[r²SCAN+U] monoclinic NiCs3O3 in P21/c, temperature: 300 (remark: without scattering by spins): lattice thermal conductivity in its best direction at 300 K by the Boltzmann equation in r2SCAN+U = 0.58 W/(m K), mean lattice thermal conductivity with one isotope of each element at 300 K by the Boltzmann equation in r2SCAN+U = 0.49 W/(m K), lattice thermal conductivity along a at 300 K by the Boltzmann equation in r2SCAN+U = 0.51 W/(m K), lattice thermal conductivity along b at 300 K by the Boltzmann equation in r2SCAN+U = 0.45 W/(m K), lattice thermal conductivity along c at 300 K by the Boltzmann equation in r2SCAN+U = 0.47 W/(m K)
[r²SCAN+U] VOF in I4/m, temperature: 300 (remark: without scattering by spins): lattice thermal conductivity in its best direction at 300 K by the Boltzmann equation in r2SCAN+U = 26.63 W/(m K), mean lattice thermal conductivity with one isotope of each element at 300 K by the Boltzmann equation in r2SCAN+U = 13.76 W/(m K), lattice thermal conductivity along a at 300 K by the Boltzmann equation in r2SCAN+U = 7.32 W/(m K), lattice thermal conductivity along b at 300 K by the Boltzmann equation in r2SCAN+U = 7.32 W/(m K), lattice thermal conductivity along c at 300 K by the Boltzmann equation in r2SCAN+U = 26.63 W/(m K)
[r²SCAN+U] trigonal CoBe2CuO4 in P-3m1, temperature: 300: lattice thermal conductivity in its best direction at 300 K by the Boltzmann equation in r2SCAN+U = 154.07 W/(m K), mean lattice thermal conductivity with one isotope of each element at 300 K by the Boltzmann equation in r2SCAN+U = 126.77 W/(m K), share of the heat-carrying phonons' scattering that is by four-phonon collisions at 300 K by the Boltzmann equation in r2SCAN+U = 5.7 %, free path beyond which half of the heat is carried at 300 K by the Boltzmann equation in r2SCAN+U = 84.3 nm, lattice thermal conductivity along a at 300 K by the Boltzmann equation in r2SCAN+U = 154.07 W/(m K), lattice thermal conductivity along b at 300 K by the Boltzmann equation in r2SCAN+U = 154.07 W/(m K)
[r²SCAN+U+rVV10] monoclinic Ni3Hg2O8 in C2/m, temperature: 300: lattice thermal conductivity in its best direction at 300 K by the Boltzmann equation in r2SCAN+U = 9.28 W/(m K), mean lattice thermal conductivity with one isotope of each element at 300 K by the Boltzmann equation in r2SCAN+U = 7.05 W/(m K), share of the heat-carrying phonons' scattering that is by four-phonon collisions at 300 K by the Boltzmann equation in r2SCAN+U = 4.7 %, free path beyond which half of the heat is carried at 300 K by the Boltzmann equation in r2SCAN+U = 31.7 nm, lattice thermal conductivity along a at 300 K by the Boltzmann equation in r2SCAN+U = 6.28 W/(m K), lattice thermal conductivity along b at 300 K by the Boltzmann equation in r2SCAN+U = 6.02 W/(m K)
[r²SCAN+U] tetragonal TiCu2O4 in I41/amd, temperature: 300 (remark: without scattering by spins): lattice thermal conductivity in its best direction at 300 K by the Boltzmann equation in r2SCAN+U = 18.05 W/(m K), mean lattice thermal conductivity with one isotope of each element at 300 K by the Boltzmann equation in r2SCAN+U = 13.56 W/(m K), lattice thermal conductivity along a at 300 K by the Boltzmann equation in r2SCAN+U = 18.05 W/(m K), lattice thermal conductivity along b at 300 K by the Boltzmann equation in r2SCAN+U = 18.05 W/(m K), lattice thermal conductivity along c at 300 K by the Boltzmann equation in r2SCAN+U = 4.21 W/(m K)
[r²SCAN+U] rhombohedral Mo7Nd7O30 in R-3, temperature: 300 (remark: without scattering by spins): lattice thermal conductivity in its best direction at 300 K by the Boltzmann equation in r2SCAN+U = 1.84 W/(m K), mean lattice thermal conductivity with one isotope of each element at 300 K by the Boltzmann equation in r2SCAN+U = 1.81 W/(m K), lattice thermal conductivity along a at 300 K by the Boltzmann equation in r2SCAN+U = 1.79 W/(m K), lattice thermal conductivity along b at 300 K by the Boltzmann equation in r2SCAN+U = 1.79 W/(m K), lattice thermal conductivity along c at 300 K by the Boltzmann equation in r2SCAN+U = 1.84 W/(m K)
[r²SCAN+U] rhombohedral ScMoB2O6 in R-3, temperature: 300 (remark: without scattering by spins): lattice thermal conductivity in its best direction at 300 K by the Boltzmann equation in r2SCAN+U = 25.01 W/(m K), mean lattice thermal conductivity with one isotope of each element at 300 K by the Boltzmann equation in r2SCAN+U = 24.13 W/(m K), lattice thermal conductivity along a at 300 K by the Boltzmann equation in r2SCAN+U = 25.01 W/(m K), lattice thermal conductivity along b at 300 K by the Boltzmann equation in r2SCAN+U = 25.01 W/(m K), lattice thermal conductivity along c at 300 K by the Boltzmann equation in r2SCAN+U = 19.53 W/(m K)
[r²SCAN+U] monoclinic LiNiO2 (lithium nickel oxide) in C2/m, temperature: 300 (remark: without scattering by spins): lattice thermal conductivity in its best direction at 300 K by the Boltzmann equation in r2SCAN+U = 28.07 W/(m K), mean lattice thermal conductivity with one isotope of each element at 300 K by the Boltzmann equation in r2SCAN+U = 16.08 W/(m K), lattice thermal conductivity along a at 300 K by the Boltzmann equation in r2SCAN+U = 13.11 W/(m K), lattice thermal conductivity along b at 300 K by the Boltzmann equation in r2SCAN+U = 28.07 W/(m K), lattice thermal conductivity along c at 300 K by the Boltzmann equation in r2SCAN+U = 6.42 W/(m K)